DFT (PBE) gives a (001)-oriented surface of γ-TaNO (d_slab = 19.2 Å) an ionization potential of 6.08 eV. MS2 predicts that a P-for-C substitution (P(C)) (next to 1 Si and 3 Ti) in TiSiC2 (space group R3m, No. 160) (1/14 substitution) (remark: doubtful: the moment doesn't fit the electron count, so bands are partly filled on this k-mesh) has a M_tot per cell of 0.508 Bohr magnetons and a highest spin magnetic moment among all atomic sites of 0.065 Bohr magnetons. DFT (PBEsol) gives Ga substituting for Zn in CdZnO2 (space group P3m1) (1 in 9) a length of lattice vector a of 3.374 Å, a lattice constant c of 5.666 Å, an avg. dopant–NN distance (4 neighbors) of 1.900 Å and a relative change in mean atomic volume of 0.185 %. DFT-LDA predicts that YSc2AlN4 (space group R3m, No. 160) has a mean atomic volume of 10.9 Å3/atom. DFT (PBEsol) gives a (010)-oriented surface of SnSiO4 (space group P21/c, No. 14) (d_slab = 4.6 Å) a CBM depth below vacuum of 5.90 eV. DFT (PBEsol) gives ScSiGeNbO8 (space group I-4m2, No. 119) an electron effective mass m* of 2.15 m₀. DFT (PBE) gives CaBe2Ge2 (space group P4/nmm, No. 129) a density of states within about 0.4 eV of the Fermi energy of 0.160 states/eV per atom. rev-vdW-DF2 predicts that a two-dimensional crystal of PbFBr (space group P4/nmm, No. 129) (1 layer thick) has an ionization potential of 7.32 eV. DFT-LDA predicts that Ga2S3 (space group R-3c) has an elastic constant C44 of 23.06 GPa, a Poisson's ratio ν_H in the Hill approximation of 0.350, a v_L (polycrystal) of 5.752 km/s, a transverse sound velocity v_t of the polycrystalline aggregate of 2.764 km/s and an elastic Debye temperature θ_D of 355.5 K. r2SCAN meta-GGA gives a neutral Si monovacancy (V(Si)) (site 7 of 7) in SnSi7C8 (space group Pm, No. 6) (32-atom cell, μ_i = μ_i(pure element)) (remark: doubtful: it includes the strain energy of another functional's geometry) a ΔE_f of 7.35 eV. DFT (PBE) predicts that the (10-10) surface of PbCdTe2 (space group R-3m) (6.5 Å film) has an average distance from each atom to its closest neighbor of 2.906 Å, a distance between the top and bottom atomic planes of the slab of 5.367 Å and a min. internuclear distance of 2.753 Å. PBE+D3(BJ) predicts that a two-dimensional crystal of WMoS2Se2 (space group Pm, No. 6) (2 ML) has an average distance from each atom to its closest neighbor of 2.446 Å, a distance between the outermost atomic planes of 9.487 Å and a mean interlayer distance of 6.236 Å. DFT (PBEsol) predicts that a (010)-oriented surface of InGa4P5 (space group Cm, No. 8) (d_slab = 3.9 Å) has an ionization potential of 5.53 eV. HSE06@PBE predicts that a (100)-oriented surface of orthorhombic zinc silicon nitride (space group Pna21, No. 33) (d_slab = 5.2 Å) has a calculated smallest direct gap of 3.791 eV. WC gives the (10-11) surface of AlB2 (space group P6/mmm) (12.2 Å film) an electron work function of 4.53 eV. DFT (PBE) predicts that a (11-20)-oriented surface of RhCo (space group P-6m2, No. 187) (d_slab = 6.6 Å) has an average distance from each atom to its closest neighbor of 2.479 Å, a distance between the top and bottom atomic planes of the slab of 5.270 Å and a min. internuclear distance of 2.395 Å. revTPSS gives SrPbGe2O6 (space group P4/mmm) (remark: doubtful) a density of states within about 0.4 eV of the Fermi energy of 0.013 states/eV per atom. DFT (PBEsol) predicts that a (100)-oriented surface of TaWN2 (space group Imm2, No. 44) (d_slab = 5.8 Å) has an electron work function of 4.20 eV. DFT (PBE) predicts that the (10-11) surface of Ge2Sn (space group P-3m1) (7.0 Å film, hydrogen-capped) has an electron work function of 4.29 eV. DFT (PBE) predicts that CsRbO6Cl2 (space group R3m, No. 160) (remark: doubtful) has an orientationally averaged effective hole mass (harmonic average) of 4.804 m₀. DFT (PBEsol) predicts that a B-for-Si substitution (B(Si)) (next to 3 Ge and 1 Si) in Sn4GeSi3 (space group R3m, No. 160) ((0001)-oriented, in-plane biaxial strain of +1%, 1 of 12 sites doped) has a length of lattice vector a of 4.266 Å, a lattice constant c of 41.81 Å, an avg. dopant–NN distance (4 neighbors) of 2.248 Å and a relative change in mean atomic volume of -0.556 %. PET-MAD-S 1.6 (machine-learned potential) predicts that Sr2HfZrO6 (space group P4/mmm, No. 123) has a compression modulus of 162 GPa. DFT (PBE) gives LaLuO3 (space group P3m1) (remark: doubtful) an electron effective mass m* of 1.30 m₀. In experiments on AlN (P63mc), the electron affinity is 1.9 eV. SCAN predicts that a (110)-oriented surface of rocksalt aluminium nitride (d_slab = 7.2 Å) has a CBM depth below vacuum of 3.52 eV. DFT (PBE) gives Se substituting for S (site 1 of 4) in 8H-ZnS (space group P63mc) (1 in 24) a length of lattice vector a of 3.857 Å, a lattice constant c of 25.22 Å, an avg. dopant–NN distance (4 neighbors) of 2.450 Å and a relative change in mean atomic volume of 0.645 %. r2SCAN meta-GGA predicts that AlAg3 (space group Pm-3m, No. 221) has a density of states within about 0.4 eV of the Fermi energy of 0.286 states/eV per atom. DFT (PBEsol) predicts that a (0001)-oriented surface of Zn2Ti3O8 (space group R-3m, No. 166) (d_slab = 9.4 Å) has an average distance from each atom to its closest neighbor of 1.926 Å, a distance between the top and bottom atomic planes of the slab of 7.208 Å and a min. internuclear distance of 1.882 Å. DFT (PBE) gives neutral O in an interstitial position (O(i)) in hafnium(IV) carbide (HfC) (space group I4/mmm, No. 139) (biaxially strained by -0.8% in the (001) plane, cell of 32 atoms) a largest atomic shift in the host crystal of 0.199 Å. WC gives a Re-for-Mo substitution (Re(Mo)) in a sheet of moly disulfide (MoS2) (1/12 substitution) an electron work function of 4.22 eV. DFT (PBEsol) gives a Li-for-Cu substitution (Li(Cu)) in delafossite copper aluminum dioxide (space group R-3m, No. 166) (1/7 substitution) an energy of substitution of -1.94 eV. DFT (PBE) gives a neutral Ge vacancy (site 2 of 2) in GeSi2N4 (space group Pm) (28-atom cell, from the pure elements) a ΔE_f of 8.60 eV. r2SCAN meta-GGA gives a neutral Ga monovacancy (V(Ga)) in gallium monoarsenide (GaAs) (space group R-3m, No. 166) (28-atom supercell) a mean radial displacement of the defect's first coordination shell (positive outward) of -0.029 Å and a largest atomic shift in the host crystal of 0.559 Å.